When Mo(110) with adsorbed SiI(CH3)3 is calculated with rev-vdW-DF2, the ΔE_ZPE upon adsorption is -0.01 eV, the net charge of the adsorbed species by Bader analysis is -0.01 e, the adsorption-induced work function change at a coverage of one adsorbate per 1.12 nm² is -1.33 eV and the maximum harmonic vibrational wavenumber of the adsorbate is 3031 cm⁻¹. When Ru(10-11) with adsorbed CH3CCH is calculated with rev-vdW-DF2, the ΔE_ZPE upon adsorption is 0.03 eV, the net charge of the adsorbed species by Bader analysis is -0.52 e, the adsorption-induced work function change at a coverage of one adsorbate per 0.93 nm² is -0.56 eV and the maximum harmonic vibrational wavenumber of the adsorbate is 2979 cm⁻¹. We ran rev-vdW-DF2 on MoOCl bound to the silicon-terminated (10-11) face of hexagonal-phase MoSi2 and found that its ΔE_ZPE upon adsorption is 0.05 eV, its net charge of the adsorbed species by Bader analysis is -1.32 e, its adsorption-induced work function change at a coverage of one adsorbate per 1.07 nm² is -0.18 eV and its maximum harmonic vibrational wavenumber of the adsorbate is 606 cm⁻¹. We ran rev-vdW-DF2 on adsorbed CH3F on the Si termination of C49-TiSi2(021) (indexed with a < c < b) and found that its ΔE_ZPE upon adsorption is 0.02 eV, its net charge of the adsorbed species by Bader analysis is -0.03 e, its adsorption-induced work function change at a coverage of one adsorbate per 1.36 nm² is -0.20 eV and its maximum harmonic vibrational wavenumber of the adsorbate is 3034 cm⁻¹.